First-principles data

Calculations on the Se_{P}-V_{P} complex in InP (charge +1, spin 1/2, about C1 symmetry, nucleus: P with 4 In at 2.55 to 2.56 Å, 2.56 Å from the atom with the most spin) with hybrid DFT (HSE06) (remark: this charge is never the stable one; the isotropic part lacks core polarization) yield an isotropic hfcc a(³¹P) of 105 MHz and a b(³¹P) (A∥ = a + 2b) of 15.8 MHz.
With r²SCAN on HSE06 geometries, we obtain for Mn on Ga's site in zinc-blende GaP (space group F-43m) (charge 0, spin 2, about C3v symmetry, nucleus: P with 3 Ga at 2.35 to 2.37 Å and 1 Mn at 2.42 Å, 2.42 Å from the atom with the most spin) (remark: rough, as it's sensitive to the k-mesh; the isotropic part lacks core polarization) an isotropic hfcc a(³¹P) of -21.2 MHz and a b(³¹P) (A∥ = a + 2b) of -13.5 MHz.
With r²SCAN on HSE06 geometries, we obtain for the P_{Si}-H_{i} complex in 3C-SiC (space group F-43m) (3C polytype, charge +1, spin 1/2, about C3v symmetry, nucleus: P with 1 H at 1.72 Å and 3 C at 1.77 Å, part of the defect and with the most spin) (remark: this charge is never the stable one; the isotropic part lacks core polarization) an isotropic hfcc a(³¹P) of 432 MHz and a b(³¹P) (A∥ = a + 2b) of 175 MHz.